Formula	Space group	System	observed	Theory	Remark	Result
tetragonal strontium titanium trioxide	-	-2% equibiaxial strain in (001)	-	DFT-LDA	-	lowest optical phonon at the zone centre (negative if imaginary) -76.80 cm⁻¹
Al2NP	P3m1	+2.4% equibiaxial strain in (10-10), other strain components zero	-	GGA-PBEsol	-	lowest optical phonon at the zone centre (negative if imaginary) 146.3 cm⁻¹
rocksalt zinc monoxide	Fm-3m	-0.8% equibiaxial strain in (001)	unstrained ZnO (P63mc): refractive index = 2.01 (average index); unstrained ZnO (hexagonal, P63mc): size of the birefringence = 0.016 (at 589 nm); unstrained ZnO (wurtzite, P63mc): electronic permittivity = 3.7 (298 K)	GGA-PBEsol	-	lowest optical phonon at the zone centre (negative if imaginary) 197.6 cm⁻¹; mean electronic relative permittivity 5.386; long-wavelength refractive index (mean over directions) 2.321; birefringence (extraordinary less ordinary index) 0.001
MoTe2 (molybdenum(IV) telluride)	-	2D sheet, in-plane εxx = εyy = +1%	-	GGA-PBEsol	-	lowest optical phonon at the zone centre (negative if imaginary) 117.5 cm⁻¹
Ga2PAs	Pmn21	+2% equibiaxial strain in (001)	-	GGA-PBEsol	-	lowest optical phonon at the zone centre (negative if imaginary) 73.75 cm⁻¹
Ga2TeSe	-	2D sheet	-	revPBE	-	lowest optical phonon at the zone centre (negative if imaginary) 43.97 cm⁻¹
NiAs2	C2/c	+3% uniaxial strain along [001], other dimensions held	-	PET-OMAD-S (machine-learned potential)	-	lowest optical phonon at the zone centre (negative if imaginary) 35.02 cm⁻¹
cubic molybdic anhydride	-	-	-	GGA-PBEsol	-	lowest optical phonon at the zone centre (negative if imaginary) -350.1 cm⁻¹
KClF4 (potassium tetrafluorochlorate(III))	I4/mcm	in the KBrF4 lattice	-	GGA-PBEsol	-	lowest optical phonon at the zone centre (negative if imaginary) 57.24 cm⁻¹
Al5Sb4As	I-4	-	-	r²SCAN	-	lowest optical phonon at the zone centre (negative if imaginary) 88.05 cm⁻¹; mean electronic relative permittivity 9.925; long-wavelength refractive index (mean over directions) 3.151
YInN2	P3m1	on the lattice of ScInN2	-	GGA-PBE	-	lowest optical phonon at the zone centre (negative if imaginary) 89.45 cm⁻¹
Sc3AlN4	Cmmm	-1% uniaxial strain along [001]	-	r²SCAN	-	lowest optical phonon at the zone centre (negative if imaginary) 174.9 cm⁻¹
ThRu2	Fd-3m	+1% biaxial strain in the (001) plane	-	CHGNet 0.3.0 (machine-learned potential)	-	lowest optical phonon at the zone centre (negative if imaginary) -82.08 cm⁻¹
wurtzite GaP	P63mc	-	-	GGA-PBE	-	lowest optical phonon at the zone centre (negative if imaginary) 77.32 cm⁻¹
WV2MoO10	P-4	-	-	PET-OMat-S+D3(BJ) (machine-learned potential)	-	lowest optical phonon at the zone centre (negative if imaginary) 96.98 cm⁻¹
CsAgP2S6	Imm2	-	-	PET-OMat-S+D3(BJ) (machine-learned potential)	doubtful: it relaxed to a cell whose proportions differ from the given one's by over 8%	lowest optical phonon at the zone centre (negative if imaginary) -42.62 cm⁻¹
In4Se3S	P3m1	-	-	PET-OMat-S+D3(BJ) (machine-learned potential)	-	lowest optical phonon at the zone centre (negative if imaginary) 16.98 cm⁻¹
RuPtNiAl3	P4mm	-	-	MACE-MPA-0 (machine-learned potential)	-	lowest optical phonon at the zone centre (negative if imaginary) 83.64 cm⁻¹
rock-salt TiN	Fm-3m	+1% uniaxial strain along [001]	-	MEAM (force field)	-	lowest optical phonon at the zone centre (negative if imaginary) 511.0 cm⁻¹
V3WO8	P2/m	-	-	SevenNet-l3i5 (machine-learned potential)	doubtful: it relaxed to a cell whose proportions differ from the given one's by over 8%	lowest optical phonon at the zone centre (negative if imaginary) 82.88 cm⁻¹
RuAl2	Fddd	+1% uniaxial strain along [100]	-	PET-MAD-S 1.6 (machine-learned potential)	-	lowest optical phonon at the zone centre (negative if imaginary) 122.4 cm⁻¹
cubic potassium metatantalate	-	-1% equibiaxial strain in (001)	-	GGA-PBE	-	lowest optical phonon at the zone centre (negative if imaginary) -117.1 cm⁻¹
In2TeS	Fmmm	-	-	GGA-PBE	-	lowest optical phonon at the zone centre (negative if imaginary) -38.52 cm⁻¹
BiSbSe3	-	2D sheet	-	PBE+D3(BJ)	-	lowest optical phonon at the zone centre (negative if imaginary) 46.32 cm⁻¹